Computed values

| compound | space group | system | functional | remark | result |
|---|---|---|---|---|---|
| MgCdSn2As4 | I-4, no. 82 | (110) face, top layer MgSnAs2, then CdSnAs2 and, on the other side, top layer CdSnAs2, then MgSnAs2 | r²SCAN+rVV10 | - | mean surface energy 0.73 J/m²; mean tensile surface stress averaged over directions 0.6 N/m |
| TaNi2Se3 | P2_1/m, no. 11 | - | r²SCAN+rVV10 | - | layer spacing in the crystal 6.30 Å; shortest contact between layers 3.53 Å |
| Zn2OSe | I-42d | (102) surface, ending in Zn over Zn2O2Se2, from the bulk band edges | r2SCAN | - | ionization energy 5.92 eV |
| chalcopyrite AgInSe2 | I-42d | N on Se's site, in the growth that favours it most | r²SCAN+rVV10 with HSE06 band edges | - | formation energy with Fermi level at valence band top (charge 0) 3.72 eV; formation energy with Fermi level at valence band top (charge -1) 3.77 eV |
| Zn4P6N12S | I-43m, no. 217 | (110) face, top layer half a plane of P, then 2 N | r2SCAN | - | filled surface states above valence top 1.22 eV; empty surface states below conduction bottom 2.05 eV; tensile surface stress averaged over directions 4.3 N/m |
| HfZrO4 | Pc, no. 7 | La_{Hf}–V_{O} pair, alloy in an ordered configuration | PBE0 | - | binding energy (positive if they attract) (La_Hf(0) + v_O(+2) → La_Hf–v_O(+2)) 0.91 eV; binding energy (positive if they attract) (La_Hf(-1) + v_O(+2) → La_Hf–v_O(+1)) 1.18 eV; binding energy (positive if they attract) (La_Hf(-1) + v_O(+1) → La_Hf–v_O(0)) 1.00 eV; binding energy (positive if they attract) (La_Hf(-1) + v_O(0) → La_Hf–v_O(-1)) 0.33 eV; binding energy (positive if they attract) (La_Hf(-1) + v_O(-1) → La_Hf–v_O(-2)) 0.25 eV; binding energy (positive if they attract) (La_Hf(-1) + v_O(-2) → La_Hf–v_O(-3)) 0.33 eV |
| KLiYF5 | P2_1/c, no. 14 | Zr_{Y} center, growth conditions giving the lowest defect formation energy | r²SCAN with HSE06 band edges | - | formation energy with Fermi level in mid gap -1.60 eV |
| In2AsP | P-4m2, no. 115 | V_{As} center, growth conditions giving the lowest defect formation energy | r²SCAN+rVV10 with HSE06 band edges | further charges may be stable | formation energy with Fermi level in mid gap 1.73 eV |
| C22H28MnN4O6 | P-1 | - | HSE06 | - | theoretical layer band gap 3.37 eV |
| BaWO4-II | - | H_{i} center | HSE06 | - | transition level above valence band (+1/0) 3.93 eV; transition level below conduction band (+1/0) 1.20 eV; transition level above valence band (0/-1) 4.52 eV; transition level below conduction band (0/-1) 0.61 eV |
| Ba2AgSi3 | Fddd, no. 70 | P_{Si} center, 16f (0.12, 0.47, 0.12), growth conditions giving the lowest defect formation energy | r²SCAN with HSE06 band edges | - | formation energy with Fermi level at valence band top (charge +1) 0.29 eV; formation energy with Fermi level at valence band top (charge 0) 0.45 eV |
| Heusler YPd2In | - | neutral V_{In} center, In-rich | r2SCAN | ends as Pd on In's site beside a vacancy of Pd | formation energy 1.52 eV |